Simulation summary

## Ge-Si bond oxidation in an aqueous medium with HO2⁻ as the oxidant (SiGe represented by a GeHF2-SiH3 cluster), 1 M etchant, +3 explicit H2O, multi-step oxidation
PBE0-D3(BJ)/SMD//B3LYP-D4 results
remark: this method missed its lab check; the change with temperature is unreliable; counts from a minimum that may not be reached; ωB97M-V's barriers for Ge and SiGe are far above those from measured etch rates
log10 of the Eyring rate constant per bond (s⁻¹) at 80 °C and 1 M etchant: 4.2

## Si-Si bond oxidation in an aqueous medium with ClO⁻ as the oxidant (silicon represented by a SiH2F-SiH3 cluster), 1 M etchant, +3 explicit H2O, multi-step oxidation
r²SCAN-D4/SMD//B3LYP-D4 results
remark: this method missed its lab check; the change with temperature is unreliable; rough, as its top isn't a saddle; only the oxidant's O transfer was searched, and its Cl transfer may be much faster
log10 of the Eyring rate constant per bond (s⁻¹) at 80 °C and 1 M etchant: 5.7

## reaction of GeF3-H with F⁻ in water that breaks the Ge–H bond, with 3 extra explicit water molecules and 1 M etchant, via an associative route
ωB97M-V/SMD//B3LYP-D4 results
remark: this method missed its lab check; the change with temperature is unreliable; ωB97M-V's barriers for Ge and SiGe are far above those from measured etch rates
log10 of the Eyring rate constant per bond (s⁻¹) at 80 °C and 1 M etchant: -1.9

## aqueous oxidation of the Si-Sb bond of SiH2(OH)-SbH2 (a cluster model of antimony-doped silicon) by HO2⁻, 1 M etchant, +3 explicit H2O, multi-step oxidation
DLPNO-CCSD(T)/CBS//B3LYP-D4 plus ωB97M-V/SMD solvation results
remark: this method missed its lab check; the change with temperature is unreliable
log10 of the Eyring rate constant per bond (s⁻¹) at 80 °C and 1 M etchant: 6.4

## aqueous cleavage of the Si-H bond of Si-H on the dimer of a nine-atom cage cut from Si(100) and capped with H (a cluster model of silicon) by water (helped by NH3), with 3 extra explicit water molecules and 1 M etchant, via an associative route
ωB97M-V/C-PCM//B3LYP-D4 results
remark: this method missed its lab check; the change with temperature is unreliable
log10 of the Eyring rate constant per bond (s⁻¹) at 80 °C and 1 M etchant: -5.0

## Si–H bond-breaking reaction of the model silicon cluster SiH(SiH3)2-H with OH⁻ in water, with 2 extra explicit water molecules and 1 M etchant, via an associative route
ωB97M-V/C-PCM//B3LYP-D4 results
remark: this method missed its lab check; the change with temperature is unreliable; rough, as its top isn't a saddle
log10 of the Eyring rate constant per bond (s⁻¹) at 80 °C and 1 M etchant: 5.0

## Si-N bond cleavage in Si(OH)2F-NHSiH3 (silicon nitride cluster model) by HO2⁻ in water, O-O bond of HO2⁻ retained, with 3 extra explicit water molecules and 1 M etchant, via an associative route
ωB97M-V/C-PCM//B3LYP-D4 results
remark: this method missed its lab check; the change with temperature is unreliable; ωB97M-V's Si-N barriers are far below those from measured etch rates
log10 of the Eyring rate constant per bond (s⁻¹) at 80 °C and 1 M etchant: 7.5

## wet-etch reaction in which aqueous F⁻ breaks the Si-Si bond of silicon modeled as a Si(SiH3)F2-SiH3 cluster, with 4 extra explicit water molecules and 1 M etchant, via an associative route
ωB97M-V/C-PCM//B3LYP-D4 results
remark: this method missed its lab check; the change with temperature is unreliable
log10 of the Eyring rate constant per bond (s⁻¹) at 80 °C and 1 M etchant: 4.2